Crystal; Functional; Ea from the adsorbed reactant [eV]
SiH2F(ads) → SiH2(ads) + F(ads) on Si-terminated RhSi(011) (MnP type, axes b < a < c); RPBE//rev-vdW-DF2; 0.29